First-principles data

Compound; Space group; Functional; Remark; Fermi surface area summed over both spins [Å⁻²]; Mean Fermi velocity [×10⁵ m/s]; Density of states at the Fermi level [states/(eV atom)]
Nb; Im-3m; TASK; not checked against measurements; 77.2; 7.37; 1.32
LuNi2Si2; I4/mmm, tetragonal; LAK; not checked against measurements; 31.2; 5.23; 0.648
L10 TiGa; P4/mmm; TASK; not checked against measurements; 31.0; 5.57; 0.557
CaPd5; P6/mmm, hexagonal; r2SCAN with spin–orbit coupling; not checked against measurements; 31.1; 4.72; 0.871
CsCl-type RuGa; -; hybrid DFT (HSE06); "not checked against measurements; this method has a lower state, which isn't used"; 49.4; 8.44; 0.800
NiAs-type rhodium monotelluride; -; DFT (r2SCAN); not checked against measurements; 29.5; 6.93; 0.587
D022 HfGa3; -; DFT-PBEsol; not checked against measurements; 20.5; 8.80; 0.253
Ag2ScAl; Fm-3m, cubic; hybrid DFT (HSE06); not checked against measurements; 20.7; 7.74; 0.320